Computed values

HgMgTe₅Zn₃ in R3m | DFT-PBEsol | directionally averaged hole effective mass (harmonic mean) 0.165 mₑ | shear modulus (VRH average) 18.02 GPa | polycrystalline Young's modulus (Hill) 47.64 GPa | C11 72.02 GPa | C12 31.33 GPa
MgSSe₂Zn₂ in Immm | DFT-HSE06 (remark: doubtful) | directionally averaged hole effective mass (harmonic mean) 0.434 mₑ
AsCu₆N in Fm-3m | DFT-PBEsol (remark: doubtful) | directionally averaged hole effective mass (harmonic mean) 0.306 mₑ
PbS₄Sn₂Zn in Cm | DFT-r2SCAN | directionally averaged hole effective mass (harmonic mean) 0.628 mₑ
AgGaP₂S₆ in C2 | optB88-vdW | directionally averaged hole effective mass (harmonic mean) 0.841 mₑ | shear modulus (VRH average) 16.78 GPa | polycrystalline Young's modulus (Hill) 43.19 GPa | Poisson's ratio (Hill) 0.287
LiRhSbSc in F-43m | DFT-r2SCAN | directionally averaged hole effective mass (harmonic mean) 0.328 mₑ
Cl₄Co₄OS₃ in P3m1 | BEEF-vdW (remark: doubtful) | directionally averaged hole effective mass (harmonic mean) 3.806 mₑ
Ga₄N₅Y in I4/m | DFT-r2SCAN | directionally averaged hole effective mass (harmonic mean) 0.458 mₑ
Cs₂O₂Zn in I4/mmm | OFR2 | directionally averaged hole effective mass (harmonic mean) 1.909 mₑ
GaInMgO₄ in Imma | DFT-PBEsol | directionally averaged hole effective mass (harmonic mean) 1.348 mₑ | shear modulus (VRH average) 67.09 GPa | polycrystalline Young's modulus (Hill) 175.7 GPa | Poisson's ratio (Hill) 0.310 | longitudinal wave speed c_L in a polycrystal 6.612 km/s
CN₄Ti₂ in P-3m1 | vdW-DF | directionally averaged hole effective mass (harmonic mean) 1.485 mₑ
HgTe₄Zn₃ in P3m1 | DFT-PBEsol | directionally averaged hole effective mass (harmonic mean) 0.137 mₑ | shear modulus (VRH average) 20.18 GPa | polycrystalline Young's modulus (Hill) 52.97 GPa | C11 74.27 GPa | C12 35.24 GPa
MgSe₃TeZn₃ in Amm2 | r²SCAN+D3(BJ) | directionally averaged hole effective mass (harmonic mean) 0.293 mₑ
SeTe₅Zn₆ in R3 | DFT-PBEsol | directionally averaged hole effective mass (harmonic mean) 0.225 mₑ | shear modulus (VRH average) 24.25 GPa | polycrystalline Young's modulus (Hill) 62.95 GPa | C11 86.54 GPa | C12 38.60 GPa
Mo₂SSe₂Te in Pm | MVS | directionally averaged hole effective mass (harmonic mean) 1.012 mₑ
As₃BiKRb₃Sr₄ in I4mm | DFT-r2SCAN | directionally averaged hole effective mass (harmonic mean) 0.982 mₑ | maximum phonon frequency at Γ (simulation cell) 162.0 1/cm | enthalpy of mixing ΔH_mix from the I4mm end members KRb₃Sr₄Bi₄ and KRb₃Sr₄As₄ 9.527 meV per atom
As₂BaCaLi₂ in P-3m1 | WC | directionally averaged hole effective mass (harmonic mean) 0.160 mₑ
AgS₂Y in P3m1 | rMGGAC | directionally averaged hole effective mass (harmonic mean) 1.083 mₑ
Cl₃PZn₃ in Pm | WC | directionally averaged hole effective mass (harmonic mean) 0.393 mₑ
AuS₂Sc in R-3m | DFT-r2SCAN | directionally averaged hole effective mass (harmonic mean) 0.421 mₑ
Ba₂Mg₂OSb₂ in P6₃/mmc | DFT-r2SCAN | directionally averaged hole effective mass (harmonic mean) 0.282 mₑ
Sc4Te5Se in C2 | AM05 | directionally averaged hole effective mass (harmonic mean) 0.154 mₑ | enthalpy of mixing ΔH_mix from the R-3c end members Sc₂Se₃ and Sc₂Te₃ 12.32 meV per atom
BaFLiS in P4/nmm | DFT-r2SCAN | directionally averaged hole effective mass (harmonic mean) 1.162 mₑ
Ag2CdSnS2Se2 in Fmm2 | LAK | directionally averaged hole effective mass (harmonic mean) 0.327 mₑ